{"formula": "Mn₈Co₁₃Sb₈", "sg": "R3m", "xc": "r²SCAN", "calculated band gap [eV]": 0.00}
{"formula": "LiMg₂Al₂PTe₄", "sg": "Cc", "xc": "r²SCAN", "calculated band gap [eV]": 2.65}
{"formula": "Sr₄BeSb₂Te₂", "sg": "P4₂/mmc", "xc": "HSE", "calculated band gap [eV]": 1.09}
{"formula": "rock-salt manganous sulfide", "xc": "HSE", "calculated band gap [eV]": 2.87}
{"formula": "cubic perovskite potassium trifluoromagnesate", "xc": "HSE", "calculated band gap [eV]": 9.61}
{"formula": "ZnIn₂GeN₄", "sg": "Pna2₁", "xc": "DD-RSH-CAM with spin-orbit coupling", "calculated band gap [eV]": 1.70}
{"formula": "RuOsP4", "sg": "P2/m", "xc": "r2SCAN+rVV10", "calculated band gap [eV]": 0.75}
{"formula": "Zn₃Sn₃As₂P₄", "sg": "I-42d", "xc": "r2SCAN+rVV10", "calculated band gap [eV]": 0.96}
{"formula": "RbLiO", "sg": "P4/nmm", "xc": "r2SCAN+rVV10", "calculated band gap [eV]": 2.80}
{"formula": "Ba5O(O2)4", "sg": "C2/m", "xc": "HSE", "calculated band gap [eV]": 3.80}
{"formula": "(N₂)(N₂O₄)", "sg": "P4₂/mnm", "xc": "HSE", "calculated band gap [eV]": 4.66}
{"formula": "K₈Ba₇SnNb₈S₃₂", "sg": "Pm", "xc": "HSEsol", "calculated band gap [eV]": 2.86}
{"formula": "Hf2GaAl", "sg": "Amm2", "xc": "r²SCAN", "calculated band gap [eV]": 0.00}
{"formula": "Y₂O(O₂)₂", "sg": "P1", "xc": "r2SCAN+rVV10", "calculated band gap [eV]": 3.72}
{"formula": "Ca2Sc8Pt9", "sg": "I4/mmm", "xc": "r²SCAN", "calculated band gap [eV]": 0.00}
{"formula": "Li6Mg6In6Te17Se", "sg": "P1", "xc": "HSE", "calculated band gap [eV]": 2.25}
{"formula": "boron nitride (BN)", "sg": "P6₃/mmc", "xc": "an optimally tuned hybrid", "calculated band gap [eV]": 6.24, "experiment": "band gap = 5.97 eV (hexagonal, bulk)"}
{"formula": "ZnMoO₂F₄", "sg": "Pmn2₁", "xc": "HSE", "calculated band gap [eV]": 1.42}
{"formula": "K₂AgSbS₃", "sg": "P2₁3", "xc": "HSE", "calculated band gap [eV]": 3.03}
{"formula": "LaP₂O₂N₃", "sg": "P2₁/c", "xc": "r²SCAN", "calculated band gap [eV]": 3.84}
{"formula": "Ni₃₁GeO₃₂", "sg": "Pm-3m", "xc": "r2SCAN+U", "calculated band gap [eV]": 1.37}
{"formula": "Ge7SbTe6", "sg": "R-3", "xc": "r2SCAN+rVV10", "calculated band gap [eV]": 0.00}
{"formula": "Co₃NiPt₅", "sg": "Imm2", "xc": "r²SCAN", "calculated band gap [eV]": 0.00}
{"formula": "gallium chloride (GaCl₃)", "sg": "C2/m", "xc": "HSE", "calculated band gap [eV]": 5.45}
{"formula": "Ra3Ge2Si2Se", "sg": "I4cm", "xc": "HSE", "calculated band gap [eV]": 1.26}
{"formula": "Li₁₁Mg₂Ga₅Al₆O₂₄", "sg": "C2/m", "xc": "G0W0 with spin-orbit coupling", "calculated band gap [eV]": 8.11}
{"formula": "dicesium dimolybdate (Cs₂Mo₂O₇)", "sg": "P-1", "xc": "HSE", "calculated band gap [eV]": 5.58}
{"formula": "MgGa₂SnN₄", "sg": "I-42m", "xc": "HSE", "calculated band gap [eV]": 2.44}
{"formula": "Ba₂InAlO₅", "sg": "I4/mmm", "xc": "HSE", "calculated band gap [eV]": 4.15}
{"formula": "MoGa31Sn7Sb16Te8Se", "sg": "Cm", "xc": "r2SCAN+rVV10", "calculated band gap [eV]": 0.00}
{"formula": "bismuth orthoniobate (BiNbO₄)", "sg": "P2/c", "xc": "G0W0 with spin-orbit coupling", "calculated band gap [eV]": 3.34, "experiment": "BiNbO4 (phase not stated): band gap = 2.6 eV"}
{"formula": "SrSc7In7HfF48", "sg": "P1", "xc": "r2SCAN0", "calculated band gap [eV]": 9.31}